Q: What does r2SCAN+rVV10 give for wurtzite-structure ZnO with 33.3% of its cation sites occupied by Be (cell and ions relaxed to zero stress, one Zn32Be16O48 SQS cell, single ferroelectric domain) (remark: this method missed its lab check)?
A: The piezoelectric constant d33 is 7.3 pm/V, the piezoelectric constant d31 is -3.7 pm/V, the piezoelectric constant d15 is -7.0 pm/V and the piezoelectric constant d33,f of a clamped film (along c) is 4.01 pm/V.

Q: What does PBEsol give for wurtzite Al0.75Sc0.25N with In on 2.08% of the cation sites (stress-free, one quasi-random Al35Sc12InN48 cell, single domain) (remark: the same calculation in r2SCAN+rVV10 missed its lab check)?
A: The piezoelectric constant d33 is 16.9 pm/V, the piezoelectric constant d31 is -6.4 pm/V, the piezoelectric constant d15 is -3.1 pm/V and the piezoelectric constant d33,f of a clamped film (along c) is 9.89 pm/V.

Q: What does r2SCAN give for 12.5% Ce-substituted polar orthorhombic ZrO2 (Pca21) with layer-by-layer dopant filling of adjacent cation planes normal to b (stress-free Zr28Ce4O64 cell, monodomain, 1 = long axis, 3 = polarization direction with fluorite as the nonpolar reference) (remark: not checked against measurements)?
A: The piezoelectric constant d33 is -2.9 pm/V, the piezoelectric constant d31 is -3.4 pm/V, the piezoelectric constant d32 is -2.3 pm/V, the piezoelectric constant d15 is -3.1 pm/V, the piezoelectric constant d24 is 9.6 pm/V and the piezoelectric constant d33,f of a clamped film (along c) is -4.63 pm/V.

Q: What does LDA give for polar orthorhombic (Pca21) ZrO2 with Mn on 6.25% of the cation sites and compensating vacancies on 3.12% of the O sites (stress-free, one quasi-random Zr30Mn2O62 cell, single domain, axis 1 the long one and 3 along the polarization as counted from fluorite) (remark: not checked against measurements)?
A: The piezoelectric constant d33 is -2.8 pm/V, the piezoelectric constant d31 is -0.2 pm/V, the piezoelectric constant d32 is -3.5 pm/V, the piezoelectric constant d15 is -1.5 pm/V, the piezoelectric constant d24 is 9.6 pm/V and the piezoelectric constant d33,f of a clamped film (along c) is -4.13 pm/V.

Q: What does r2SCAN give for polar orthorhombic (Pca21) HfO2 with Mg on 6.25% of the cation sites and Ta on 12.5% of the cation sites (stress-free, one quasi-random Hf26Ta4Mg2O64 cell, single domain, axis 1 the long one and 3 along the polarization as counted from fluorite) (remark: not checked against measurements)?
A: The piezoelectric constant d33 is -1.7 pm/V, the piezoelectric constant d31 is -6.4 pm/V, the piezoelectric constant d32 is -1.5 pm/V, the piezoelectric constant d15 is -4.5 pm/V, the piezoelectric constant d24 is 6.5 pm/V and the piezoelectric constant d33,f of a clamped film (along c) is -3.61 pm/V.

Q: What does r2SCAN+rVV10 give for Ba/Ta co-substituted Pca2₁ ZrO2 (Ba on 3.12% of cation sites, Ta on 6.25% of cation sites) (σ = 0, Zr29Ta2BaO64 SQS (one configuration), monodomain, direction 1 = longest axis, direction 3 = +P defined from the fluorite structure) (remark: not checked against measurements)?
A: The piezoelectric constant d33 is -3.0 pm/V, the piezoelectric constant d31 is -3.7 pm/V, the piezoelectric constant d32 is -2.9 pm/V, the piezoelectric constant d15 is -2.8 pm/V, the piezoelectric constant d24 is 9.9 pm/V and the piezoelectric constant d33,f of a clamped film (along c) is -5.16 pm/V.

Task: estimate the r2SCAN+rVV10 result for N-substituted o-Hf0.5Zr0.5O2 (Pca2₁, polar) with N on 6.25% of anion sites and compensating vacancies on 3.12% of O sites (σ = 0, Hf16Zr16O58N4 SQS (one configuration), monodomain, direction 1 = longest axis, direction 3 = +P defined from the fluorite structure) (remark: not checked against measurements; functionals disagree widely).
Answer: piezoelectric constant d33 0.4 pm/V and piezoelectric constant d33,f of a clamped film (along c) -0.29 pm/V

Task: estimate the r2SCAN+rVV10 result for Be-Zr co-doped wurtzite AlN with 16.7% Be and 16.7% Zr on the cation sites (cell and ions relaxed to zero stress, one Al32Be8Zr8N48 SQS cell, single ferroelectric domain) (remark: this method missed its lab check).
Answer: piezoelectric constant d33 13.3 pm/V, piezoelectric constant d31 -4.9 pm/V, piezoelectric constant d15 -1.4 pm/V and piezoelectric constant d33,f of a clamped film (along c) 8.64 pm/V

Task: estimate the PBEsol result for wurtzite-structure Al0.67Sc0.33N with 2.08% of its cation sites occupied by B (cell and ions relaxed to zero stress, one Al31Sc16BN48 SQS cell, single ferroelectric domain) (remark: the same calculation in r2SCAN+rVV10 missed its lab check).
Answer: piezoelectric constant d33 31.9 pm/V, piezoelectric constant d31 -11.5 pm/V, piezoelectric constant d15 -2.5 pm/V and piezoelectric constant d33,f of a clamped film (along c) 15.44 pm/V

Task: estimate the LDA result for wurtzite Al0.75Sc0.25N with Gd on 12.5% of the cation sites (stress-free, one quasi-random Al30Sc12Gd6N48 cell, single domain) (remark: the same calculation in r2SCAN+rVV10 missed its lab check).
Answer: piezoelectric constant d33 28.6 pm/V, piezoelectric constant d31 -10.9 pm/V, piezoelectric constant d15 -3.6 pm/V and piezoelectric constant d33,f of a clamped film (along c) 14.03 pm/V

Q: What does r2SCAN+rVV10 give for Mg-Ge co-doped wurtzite GaN with 4.17% Mg and 4.17% Ge on the cation sites (cell and ions relaxed to zero stress, one Ga44Mg2Ge2N48 SQS cell, single ferroelectric domain) (remark: this method missed its lab check)?
A: The piezoelectric constant d33 is 2.8 pm/V, the piezoelectric constant d31 is -1.5 pm/V, the piezoelectric constant d15 is -3.3 pm/V and the piezoelectric constant d33,f of a clamped film (along c) is 2.08 pm/V.

Task: estimate the r2SCAN+rVV10 result for polar orthorhombic (Pca21) HfO2 with Ce on 6.25% of the cation sites (σ = 0, Hf30Ce2O64 SQS (one configuration), monodomain, direction 1 = longest axis, direction 3 = +P defined from the fluorite structure) (remark: not checked against measurements).
Answer: piezoelectric constant d33 -2.4 pm/V, piezoelectric constant d31 -2.4 pm/V, piezoelectric constant d32 -1.8 pm/V, piezoelectric constant d15 -2.2 pm/V, piezoelectric constant d24 6.7 pm/V and piezoelectric constant d33,f of a clamped film (along c) -3.79 pm/V

Q: What does LDA give for wurtzite ZnO with Ca on 8.33% of the cation sites (stress-free, one quasi-random Zn44Ca4O48 cell, single domain) (remark: the same calculation in r2SCAN+rVV10 missed its lab check)?
A: The piezoelectric constant d33 is 16.9 pm/V, the piezoelectric constant d31 is -7.9 pm/V, the piezoelectric constant d15 is -13.7 pm/V and the piezoelectric constant d33,f of a clamped film (along c) is 7.35 pm/V.

Task: estimate the r2SCAN+rVV10 result for polar orthorhombic (Pca21) Hf0.5Zr0.5O2 with V on 12.5% of the cation sites and compensating vacancies on 3.12% of the cation sites (stress-free, one quasi-random Zr14Hf13V4O64 cell, single domain, axis 1 the long one and 3 along the polarization as counted from fluorite) (remark: not checked against measurements; uncertain, as one strain is very soft).
Answer: piezoelectric constant d33 1.7 pm/V, piezoelectric constant d31 -193.2 pm/V, piezoelectric constant d32 -1.4 pm/V, piezoelectric constant d15 -107.9 pm/V and piezoelectric constant d24 23.0 pm/V

Task: estimate the r2SCAN result for wurtzite AlN with Li on 12.5% of the cation sites and Ta on 12.5% of the cation sites (stress-free, one quasi-random Al36Li6Ta6N48 cell, single domain) (remark: the same calculation in r2SCAN+rVV10 missed its lab check; the gap is narrow, which makes responses unsure).
Answer: piezoelectric constant d33 12.9 pm/V, piezoelectric constant d31 -4.6 pm/V, piezoelectric constant d15 -1.9 pm/V and piezoelectric constant d33,f of a clamped film (along c) 8.06 pm/V

Task: estimate the r2SCAN result for ZrO2 (polar orthorhombic Pca2₁) doped with Er on 6.25% of the cation sublattice and charge-balanced by vacancies on 1.56% of O sites (σ = 0, Zr30Er2O63 SQS (one configuration), monodomain, direction 1 = longest axis, direction 3 = +P defined from the fluorite structure) (remark: not checked against measurements).
Answer: piezoelectric constant d33 -1.7 pm/V, piezoelectric constant d31 -2.6 pm/V, piezoelectric constant d32 -3.2 pm/V, piezoelectric constant d15 -3.1 pm/V, piezoelectric constant d24 8.9 pm/V and piezoelectric constant d33,f of a clamped film (along c) -3.45 pm/V

Task: estimate the PBEsol result for ZrO2 (polar orthorhombic Pca2₁) doped with Co on 3.12% of the cation sublattice and charge-balanced by vacancies on 1.56% of O sites (σ = 0, Zr31CoO63 SQS (one configuration), monodomain, direction 1 = longest axis, direction 3 = +P defined from the fluorite structure) (remark: not checked against measurements).
Answer: piezoelectric constant d33 -2.3 pm/V, piezoelectric constant d31 -2.4 pm/V, piezoelectric constant d32 -3.6 pm/V, piezoelectric constant d15 -3.4 pm/V, piezoelectric constant d24 9.8 pm/V and piezoelectric constant d33,f of a clamped film (along c) -4.20 pm/V

Q: What does LDA give for La/Ta co-substituted Pca2₁ Hf0.5Zr0.5O2 (La on 3.12% of cation sites, Ta on 3.12% of cation sites) (σ = 0, Hf15Zr15LaTaO64 SQS (one configuration), monodomain, direction 1 = longest axis, direction 3 = +P defined from the fluorite structure) (remark: not checked against measurements)?
A: The piezoelectric constant d33 is -3.4 pm/V, the piezoelectric constant d31 is -1.6 pm/V, the piezoelectric constant d32 is -2.0 pm/V, the piezoelectric constant d15 is -1.9 pm/V, the piezoelectric constant d24 is 8.7 pm/V and the piezoelectric constant d33,f of a clamped film (along c) is -4.71 pm/V.

Task: estimate the LDA result for wurtzite-structure ZnO with 25% of its cation sites occupied by Mg (cell and ions relaxed to zero stress, one Zn36Mg12O48 SQS cell, single ferroelectric domain) (remark: the same calculation in r2SCAN+rVV10 missed its lab check).
Answer: piezoelectric constant d33 13.7 pm/V, piezoelectric constant d31 -6.6 pm/V, piezoelectric constant d15 -12.5 pm/V and piezoelectric constant d33,f of a clamped film (along c) 6.53 pm/V

Task: estimate the HSE06 result for polar orthorhombic ZrO2 (space group Pca2_1) with 6.25% of the cations replaced by Ta and 3.12% of the anions replaced by N (σ = 0, Zr30Ta2O62N2 SQS (one configuration), monodomain, direction 1 = longest axis, direction 3 = +P defined from the fluorite structure) (remark: not checked against measurements).
Answer: piezoelectric constant d33 -1.4 pm/V, piezoelectric constant d31 -5.5 pm/V, piezoelectric constant d32 -2.6 pm/V, piezoelectric constant d15 -5.0 pm/V, piezoelectric constant d24 7.7 pm/V and piezoelectric constant d33,f of a clamped film (along c) -3.53 pm/V

Q: What does LDA give for ZrO2 (polar orthorhombic Pca2₁) doped with Yb on 6.25% of the cation sublattice and charge-balanced by vacancies on 1.56% of O sites (σ = 0, Zr30Yb2O63 SQS (one configuration), monodomain, direction 1 = longest axis, direction 3 = +P defined from the fluorite structure) (remark: not checked against measurements)?
A: The piezoelectric constant d33 is -3.3 pm/V, the piezoelectric constant d31 is 0.7 pm/V, the piezoelectric constant d32 is -3.3 pm/V, the piezoelectric constant d15 is -1.0 pm/V, the piezoelectric constant d24 is 9.6 pm/V and the piezoelectric constant d33,f of a clamped film (along c) is -4.20 pm/V.

Q: What does HSE06 give for Sr-Hf co-doped wurtzite AlN with 8.33% Sr and 8.33% Hf on the cation sites (cell and ions relaxed to zero stress, one Al40Sr4Hf4N48 SQS cell, single ferroelectric domain) (remark: the same calculation in r2SCAN+rVV10 missed its lab check)?
A: The piezoelectric constant d33 is 7.5 pm/V, the piezoelectric constant d31 is -3.2 pm/V, the piezoelectric constant d15 is -3.8 pm/V and the piezoelectric constant d33,f of a clamped film (along c) is 5.10 pm/V.

Task: estimate the r2SCAN+rVV10 result for wurtzite-structure GaN with 16.7% of its cation sites occupied by La (cell and ions relaxed to zero stress, one Ga40La8N48 SQS cell, single ferroelectric domain) (remark: this method missed its lab check).
Answer: piezoelectric constant d33 5.1 pm/V, piezoelectric constant d31 -2.7 pm/V, piezoelectric constant d15 -7.2 pm/V and piezoelectric constant d33,f of a clamped film (along c) 3.17 pm/V

Task: estimate the r2SCAN+rVV10 result for scandium-doped wurtzite AlN (41.7% of cation sites) with dopants only in alternate basal planes (no external stress, supercell composition Al28Sc20N48, one polar domain).
Answer: piezoelectric constant d33 17.4 pm/V, piezoelectric constant d31 -6.8 pm/V, piezoelectric constant d15 -3.7 pm/V and piezoelectric constant d33,f of a clamped film (along c) 9.04 pm/V